* ordered In₀.₅Ga₀.₂₅Al₀.₂₅Sb₀.₂₅As₀.₇₅ (Cm), -3% uniaxial strain parallel to [100]: PET-OMat-S (machine-learned potential) energy relative to the unstrained cell 7.008 meV/atom, uniaxial stress, positive in tension -2.646 GPa
* CaLa₂S₄ (I4̄2d), biaxially strained by +2% in the (001) plane: SevenNet-0 (machine-learned potential) energy relative to the unstrained cell 6.380 meV/atom, mean in-plane stress, positive in tension 2.086 GPa
* KRb3Ni2O4 (Amm2), -2.4% biaxial strain in the (001) plane: WC (remark: doubtful: it includes the strain energy of another functional's geometry) energy relative to the unstrained cell -7.698 meV/atom
* LiGaO₂ (P4/mmm), +1.6% uniaxial strain parallel to [001]: SevenNet-l3i5+D3(BJ) (machine-learned potential) energy relative to the unstrained cell 2.905 meV/atom, uniaxial stress, positive in tension 6.788 GPa